Compound	System	Method	Remark	Transition-state energy (relative to the separated reactants) [eV]	Activation barrier (from the adsorbed state) [eV]
amorphous SiO2 with 4.1×10¹⁴ OH/cm²	reaction O-H* + Hf(NEtMe)4 → O-Hf(NEtMe)3* + HNEtMe (Hf(NEtMe)4 = tetrakis(ethylmethylamido)hafnium) at a full inhibitor layer of butylphosphonic acid (bound by BuPO3H2 + OH* → PC4H10O3* + H2O; 3.4 per nm²), 1.45 nm² supercell	optB88-vdW//r2SCAN+rVV10	not checked against measurements; from a constrained structure, not a true saddle; one patch of a glass that a learned potential made; the slab has a lower form	4.17	5.55